Simulation summary

r2SCAN meta-GGA run on Ta-segregated Mo(110)/3C-SiC(111) coincidence interface, Si-terminated, Γ = 1/0.84 atoms/nm², 6:5 interface supercell, twisted by 19.5°, SiC lattice strained 2.3% and 0.2% (remark: this method missed its lab check; an idealized interface, with no sites tried inside the SiC; includes a transfer of charge that parted faces wouldn't have) finished: Rice-Wang change in the work of separation per solute atom (negative if embrittling) (solute on the SiC fracture surface) = 2.02 eV, change in the work of separation per area (solute on the SiC fracture surface) = 0.38 J/m²
DFT (PBEsol) run on interfacial Cr at coincident Ru(0001)/TaN(0001) (WC type, Ta-terminated), Γ = 1/1.01 atoms/nm², 16:13 interface supercell, twisted by 13.9°, TaN lattice strained 2.2% and 2.2% (remark: the same calculation in r2SCAN missed its lab check; an idealized interface, with no sites tried inside the TaN; the conductor would break within itself first) finished: Rice-Wang change in the work of separation per solute atom (negative if embrittling) (solute on the Ru fracture surface) = -0.36 eV
r2SCAN meta-GGA run on P substituting for Mo at the coincidence interface of tetragonal MoSi2(110) with N-terminated WC-type TaN(0001), one solute atom per 0.71 nm², matched at 4:9 surface cells, rotated by 0.1°, TaN strained by 2.8% and 2.5% (remark: this method missed its lab check; an idealized interface, with no sites tried inside the TaN; the host has moments that may be an artifact; the fracture surfaces are metastable) finished: Rice-Wang change in the work of separation per solute atom (negative if embrittling) (solute on the MoSi2 fracture surface) = -2.42 eV, change in the work of separation per area (solute on the MoSi2 fracture surface) = -0.55 J/m²
DFT (PBEsol) run on Mo_W substitutional defect at the (103) symmetric [010]-tilt grain boundary in C11b WSi2, one solute per 1.00 nm² of boundary area (remark: not checked against measurements) finished: Rice-Wang change in the work of separation per solute atom (negative if embrittling) (solute at its most stable site on either fracture surface) = -0.17 eV
DFT (PBEsol) run on Al-terminated θ-CuAl2(001)/N-terminated TaN(0001) (WC type) coincidence interface with Cl on the Cu site, Γ = 1/1.08 atoms/nm², 3:15 interface supercell, twisted by 15°, TaN lattice strained 0.1% and -3.7% (remark: the same calculation in r2SCAN missed its lab check; an idealized interface, with no sites tried inside the TaN; the fracture surfaces are metastable; may depend strongly on the coverage; the conductor would break within itself first) finished: Rice-Wang change in the work of separation per solute atom (negative if embrittling) (solute on the CuAl2 fracture surface) = -1.61 eV
RPBE run on P substituting for Co at the Σ3 (112)[1-10] symmetric tilt boundary in fluorite CoSi2, one solute per 1.04 nm² of boundary area (remark: not checked against measurements; a lower, rearranged form isn't counted; the fracture surfaces are metastable) finished: Rice-Wang change in the work of separation per solute atom (negative if embrittling) (solute at its most stable site on either fracture surface) = -1.88 eV
r2SCAN meta-GGA run on interstitial O at the metastable form of the Σ5 (310)[001] symmetric tilt grain boundary in θ-CuAl2, one solute per 0.91 nm² of boundary area (remark: not checked against measurements; a lower structure may exist; the fracture surfaces are metastable) finished: Rice-Wang change in the work of separation per solute atom (negative if embrittling) (solute at its most stable site on either fracture surface) = -0.15 eV, change in the work of separation per area (solute at its most stable site on either fracture surface) = -0.03 J/m², free-surface segregation energy from an interstitial site in bulk CuAl2 (negative if bound) (solute at its most stable site on either fracture surface) = -0.50 eV
r2SCAN meta-GGA run on W on the Ru site at the coincidence interface between RuAl(110) and Si-terminated 3C-SiC(111), Γ = 1/1.64 atoms/nm², 13:20 interface supercell, twisted by 16.1°, SiC lattice strained 0.8% and -1.3% (remark: this method missed its lab check; an idealized interface, with no sites tried inside the SiC; the host has moments that may be an artifact) finished: Rice-Wang change in the work of separation per solute atom (negative if embrittling) (solute on the RuAl fracture surface) = -0.81 eV, change in the work of separation per area (solute on the RuAl fracture surface) = -0.08 J/m²
r2SCAN meta-GGA run on Al-terminated θ-CuAl2(001)/O-terminated α-quartz SiO2(0001) coincidence interface with Mn on the Al site, Γ = 1/1.08 atoms/nm², 3:5 interface supercell, twisted by 15°, SiO2 lattice strained 3.5% and -0.4% (remark: this method missed its lab check; an idealized interface, with no sites tried inside the SiO2; the partner has distorted; the conductor would break within itself first; the fracture surfaces are metastable; the bare oxygen-rich face may have a lower form) finished: Rice-Wang change in the work of separation per solute atom (negative if embrittling) (solute on the CuAl2 fracture surface) = 0.00 eV, change in the work of separation per area (solute on the CuAl2 fracture surface) = 0.00 J/m²
r2SCAN meta-GGA run on Mo replacing Ni at the coincidence interface between NiAl(110) and Ru(0001), interfacial solute density of one atom per 0.93 nm², 8:15 surface cells in coincidence at 30°, ruthenium layer strained by -0.2% and -2.2% (remark: this method missed its lab check; an idealized interface, with no sites tried inside the Ru; the conductor would break within itself first) finished: Rice-Wang change in the work of separation per solute atom (negative if embrittling) (solute on the NiAl fracture surface) = 0.59 eV, change in the work of separation per area (solute on the NiAl fracture surface) = 0.10 J/m²
rev-vdW-DF2 run on substitutional Sb on a Si site at the tetragonal MoSi2(110)/bilayer-graphene coincidence interface, one solute atom per 0.71 nm², matched at 4:13 surface cells, rotated by 13.9°, graphene strained by 2.1% and 1.8% (remark: the same calculation in r2SCAN missed its lab check; an idealized interface, with no sites tried inside the graphene) finished: Rice-Wang change in the work of separation per solute atom (negative if embrittling) (solute on the MoSi2 fracture surface) = -0.71 eV
DFT (PBEsol) run on Zn segregated at the Σ9 (114)[1-10] symmetric tilt grain boundary in fcc Cu, one solute per 1.08 nm² of boundary area (remark: only its sign in r2SCAN was checked against measurements) finished: Rice-Wang change in the work of separation per solute atom (negative if embrittling) (solute left where the cleavage finds it) = -0.14 eV
RPBE run on Au at the Σ3 (110) twist grain boundary in bcc Mo, one solute atom per 0.84 nm² (remark: only its sign in r2SCAN was checked against measurements) finished: Rice-Wang change in the work of separation per solute atom (negative if embrittling) (solute left where the cleavage finds it) = -1.31 eV
r2SCAN meta-GGA run on titanium segregated at the Ru(0001)∥O-terminated α-quartz SiO2(0001) coincidence interface, Γ = 1/0.82 atoms/nm², 13:4 interface supercell, twisted by 13.9°, SiO2 lattice strained -0.9% and -0.9% (remark: this method missed its lab check; an idealized interface, with no sites tried inside the SiO2; the fracture surfaces are metastable; the bare oxygen-rich face may have a lower form) finished: Rice-Wang change in the work of separation per solute atom (negative if embrittling) (solute on the Ru fracture surface) = 2.96 eV, change in the work of separation per area (solute on the Ru fracture surface) = 0.58 J/m²
DFT (PBEsol) run on chlorine segregated at the Cu(111)∥Mo(110) coincidence interface, interfacial solute density of one atom per 1.11 nm², 10:8 surface cells in coincidence at 5.3°, molybdenum layer strained by 0.3% and -1.7% (remark: the same calculation in r2SCAN missed its lab check; an idealized interface, with no sites tried inside the Mo; the conductor would break within itself first) finished: Rice-Wang change in the work of separation per solute atom (negative if embrittling) (solute on the Cu fracture surface) = -3.07 eV
RPBE run on Al substituted for Si at the coincidence heterointerface between (110)-oriented tetragonal MoSi2 and (0001)-oriented β-Si3N4, Γ = 1/0.53 atoms/nm², 3:1 interface supercell, twisted by 29.9°, Si3N4 lattice strained 3.1% and 2.8% (remark: the same calculation in r2SCAN missed its lab check; an idealized interface, with no sites tried inside the Si3N4; the fracture surfaces are metastable) finished: Rice-Wang change in the work of separation per solute atom (negative if embrittling) (solute on the MoSi2 fracture surface) = -0.10 eV